First-principles data

Calculations on NaC2Se2 [C2/m] with PBEsol+D3 yield a harmonic average of the effective mass of holes over crystal directions of 0.306 m0.
With PET-OMAD-S (machine-learned potential), we obtain for Ti2VC2N [C2/m] an ω_max(Γ) of the simulation cell of 710.0 cm^-1.
Calculations on Hf3SeS4Te [P1] with r²SCANh yield a calculated energy band gap of 1.4 eV.
Calculations on RuPt2RhAl2 [P-4m2] with HSE06 (remark: without LO-TO splitting) yield a highest optical phonon frequency at Γ of 410 cm^-1.
Calculations on CdHg2MgS4 [Cm] with MACE-MPA-0 (machine-learned potential) yield a lowest q = 0 optical phonon frequency ν_opt (minus sign if imaginary) of 27.19 cm^-1.
Calculations on Co4Pt [I4/m] with PBEsol+DMFT yield a maximum PM-phase persistent d-shell moment of 0.987 μB, a maximum equal-time d-shell moment of 1.699 μB and a quasiparticle mass renormalization of 2.608.
With PBEsol, we obtain for ordered W0.625Mo0.375 [Im-3m] (remark: doubtful) an electronic density of states near the Fermi level (within about 0.2 eV) of 0.497 states/eV per atom.
With PET-MAD-S 1.6+D3(BJ) (machine-learned potential), we obtain for MgAs3P [Pc] a shear modulus (VRH average) of 34.40 GPa, a VRH-averaged elastic modulus E of 84.20 GPa, an ω_max(Γ) of the simulation cell of 361.2 cm^-1, a mixing energy relative to MgP4 and MgAs4 in the P21/c structure of 16.42 meV/atom, a Voigt-Reuss-Hill Poisson ratio ν_VRH of 0.224 and a longitudinal acoustic velocity (polycrystalline average) of 4.756 km/s.
With r2SCAN, we obtain for BaPdO3 [P6_3mc] (+2.4% strain applied along the [11-20] axis) a lowest q = 0 optical phonon frequency ν_opt (minus sign if imaginary) of 74.26 cm^-1, an average electronic part of the relative permittivity of 5.231 and a directionally averaged long-wavelength refractive index of 2.287.
With HSE06, we obtain for HfTaTi2N4 [Cmmm] a calculated energy band gap of 0.0 eV.
Calculations on SnCdSeTe [Pm] (cell parameters taken from SnZnSeTe) with optB88-vdW yield an electronic density of states near the Fermi level (within about 0.2 eV) of 0.156 states/eV per atom and an average electron speed at the Fermi level of 4.441 10⁵ m/s.
Calculations on Nb11Os [Immm] (at 12 GPa) with GFN1-xTB (tight binding) yield a lowest q = 0 optical phonon frequency ν_opt (minus sign if imaginary) of 84.57 cm^-1.
Calculations on ZrSn2O6 [P-31m] with SevenNet-l3i5 (machine-learned potential) yield a lowest q = 0 optical phonon frequency ν_opt (minus sign if imaginary) of 95.96 cm^-1.
Calculations on CaAg4P2 [Cmmm] (at 10 GPa) with LDA yield an atomic volume of 16 A^3/atom.
With DD-RSH-CAM, we obtain for ordered Mg0.5Hg0.5Te [I-42d] (at 3 GPa) a calculated minimum direct band gap of 2.026 eV.
Calculations on CuBSSe [I2_12_12_1] with PBEsol yield a bulk modulus of 114 GPa.
With PBEsol, we obtain for Sr4ZnIn [P4/mmm] a formation energy of -0.2 eV atom⁻¹.
Calculations on Sr2Au2ZnSi5 [Amm2] (+0.5% strain applied along the [100] axis) with r2SCAN yield a d_max from Zn to its first coordination shell of 2.614 Å and a mean transverse strain ε_trans of -0.157 %.
Calculations on YTlSnI6 [P312] with evGW0@r²SCAN yield a calculated minimum direct band gap of 4.335 eV.
With r2SCAN, we obtain for Mg6ZnO7 [Immm] an average κ_L at 300 K of 21.68 W/m·K and a Tr(κ_L)/3 at 300 K with zero isotopic mass variance of 22.81 W/m·K.
Calculations on La4N2O3 [C2/m] with PBEsol yield a static k value of 30.
With HSE06, we obtain for MgScRh [P-62m] (remark: doubtful: it includes the strain energy of another functional's geometry) a formation energy of -0.7 eV atom⁻¹.
With AM05, we obtain for Hf4GaPC2 [P-6m2] a formation energy of -1.0 eV atom⁻¹.
Calculations on Hf4Si3Ge [Pmm2] with optB88-vdW yield a formation energy of -0.5 eV atom⁻¹.